BLYP run on SnPtS2Se2 (P3m1), Sb dopant on a S site (site 2 of 2), 1-in-8 replacement finished: calculated HOMO-LUMO gap = 0.000 eV
LDA run on In3GaTeSe3 (P3m1), neutral Ga-on-Te antisite defect, 32-site supercell finished: calculated HOMO-LUMO gap = 0.000 eV
PBEsol run on Pb2SnSe3 (P-3m1) finished: calculated HOMO-LUMO gap = 0.154 eV
PBE run on In2AlN3 (P3m1), Hg dopant on an Al site, 1-in-4 replacement finished: calculated HOMO-LUMO gap = 0.000 eV
PBEsol run on In3P2As (P3m1), Cd dopant on an In site (next to 3 As and 1 P), 1-in-12 replacement finished: calculated HOMO-LUMO gap = 0.000 eV
PBEsol run on Ca2Mg4AsBi3 (P3m1), neutral Bi vacancy (site 3 of 3), 30-atom cell finished: calculated HOMO-LUMO gap = 0.000 eV
PBE+D3(BJ) run on GaSb-I finished: calculated HOMO-LUMO gap = 0.177 eV
PBEsol run on CoNi3O4 (P2/m) finished: calculated HOMO-LUMO gap = 0.000 eV
HSE06@PBE run on GeSiN2O (P1), Sb dopant on a Ge site, 1-in-7 replacement finished: calculated HOMO-LUMO gap = 1.481 eV, net spin magnetisation per cell = 1 μB, maximum atom-resolved spin moment = 0.182 μB
LDA run on InCuGa2O4 (P-6m2), As dopant on an O site (next to 3 Ga and 1 In), dopant: As, 6.25% finished: calculated HOMO-LUMO gap = 0.000 eV
HSE06@PBE run on GaAlO3 (R32), N dopant on an O site (site 2 of 2), dopant: N, 4.17% finished: calculated HOMO-LUMO gap = 2.552 eV, net spin magnetisation per cell = 1 μB, maximum atom-resolved spin moment = 0.266 μB
PBEsol run on MnNiF4 (Cmmm) finished: calculated HOMO-LUMO gap = 0.527 eV
PBE run on ordered Ge0.5Si2.5N4 (Pm), neutral missing N atom (site 1 of 8), 28-site supercell (remark: doubtful) finished: calculated HOMO-LUMO gap = 0.000 eV
HSE06@PBE run on K2NbBiO6 (Fm-3m), Ta dopant on a Nb site, 1-in-4 replacement finished: calculated HOMO-LUMO gap = 1.736 eV
PBE run on Cd3Hg2ZnTe6 (P3m1), In dopant on a Hg site (site 2 of 2), dopant: In, 12.5% finished: calculated HOMO-LUMO gap = 0.000 eV
HSE06 run on AuBr, Se dopant on a Br site in a sheet, 1-in-18 replacement (remark: doubtful: the k-mesh, or the interpolation on it, may be too coarse) finished: calculated HOMO-LUMO gap = 0.502 eV, net spin magnetisation per cell = 1 μB, maximum atom-resolved spin moment = 0.474 μB
r²SCAN run on SrInSn (P63/mmc), neutral missing Sn atom, 36-site supercell finished: calculated HOMO-LUMO gap = 0.000 eV
LDA run on MgCd2Zn3O6 (P3m1) finished: calculated HOMO-LUMO gap = 0.191 eV, calculated widest gap in the density of states around EF = 0.205 eV
PBE0@PBE run on CaGa4O7 (C2/c), neutral missing Ga atom (site 1 of 2), 24-site supercell finished: calculated HOMO-LUMO gap = 2.153 eV, net spin magnetisation per cell = 3 μB, maximum atom-resolved spin moment = 0.455 μB
SCAN run on BiSbTe3, neutral Sb-on-Te antisite defect (next to 4 Bi and 2 Sb) in a sheet, 20-site supercell finished: calculated HOMO-LUMO gap = 0.000 eV
PBEsol run on AlB3P2As2 (R3m), Se dopant on an As site (3-fold site), 1-in-8 replacement finished: calculated HOMO-LUMO gap = 0.000 eV
vdW-DF-cx run on W2Mo2S3Te5 (Pm), neutral Te-on-W antisite (next to 6 Te), 24-atom cell finished: calculated HOMO-LUMO gap = 0.000 eV
vdW-DF-cx run on VSn4S5Se5 (Cm), Cl dopant on a S site (site 5 of 5), dopant: Cl, 20% (remark: doubtful: the moment doesn't fit the electron count, so bands are partly filled on this k-mesh) finished: calculated HOMO-LUMO gap = 0.000 eV
LDA run on In2Ga4P3As3 (P3m1), Sn substituting for In (next to 4 As), 1 in 6 finished: calculated HOMO-LUMO gap = 0.000 eV